Computed values

KHC2O (P1) by r2SCAN+rVV10 -> calculated band gap 0.21 eV
BaLaPt2Si6 (Amm2) by DFT-r2SCAN -> formation energy -0.76 eV/atom
tetragonal PtCoP (P4/nmm) by DFT-r2SCAN -> shear modulus 56 GPa, Young's modulus 155 GPa
tetragonal Zn9Se8Cl2 (P-4m2) by DFT-HSE06 -> calculated least direct gap 2.64 eV